Computed values

[r2SCAN+rVV10] clean Ir(111), etch step CHF3(g) → CHF2 (on 1 Ir) + F (on 1 Ir) (CHF3 breaking its C-F bond), 1.02 nm² surface cell (remark: a structure isn't fully relaxed): transition-state Bader charge of the reacting Ir atom = 0.27 e, transition-state Bader charge of the reacting C atom = 1.52 e, transition-state Bader charge of the reacting F atom = -0.61 e